Computed values

intermetallic TiIrCu₄ in F4̄3m, No. 216 by DFT-LDA → volume 12.0 Å³/atom
NiFeSe₂ (nickel iron selenide) in P4̄m2, No. 115 by r²SCAN+rVV10 (remark: not the ground state; doubtful) → volume 19.4 Å³/atom
Rb₂K₂BeAsP in R3m, No. 160, -3% strain along the [112̄0] axis, no transverse cell relaxation by GGA-PBEsol → energy relative to the unstrained cell 3.024 meV/atom, uniaxial stress, positive in tension -0.962 GPa
TaNb3V4Al4 in Pmm2, +1% biaxial strain in the (001) plane, other dimensions held by GGA-PBEsol (remark: without LO-TO splitting) → highest zone-center phonon frequency 498 cm-1